With GGA-PBEsol, we obtain for LiSmS2 (R-3m) (+2.25% shear strain between [0001] and [11-20]) (remark: without LO-TO splitting) a highest optical phonon frequency at Γ of 267 cm⁻¹.
Calculations on ordered Cd₀.₈Zn₀.₂Te (R3m) with GGA-PBEsol (remark: without LO-TO splitting) yield a highest optical phonon frequency at Γ of 182 cm⁻¹.
With LDA, we obtain for WO₃ (Pm3̄m) (+2.25% [001]/[110] shear strain) (remark: without LO-TO splitting) a highest optical phonon frequency at Γ of 618 cm⁻¹.
With PET-MAD-S 1.6 (machine-learned potential), we obtain for Ga₂B₅N₆P (R3m) (remark: without LO-TO splitting) a highest optical phonon frequency at Γ of 1215 cm⁻¹.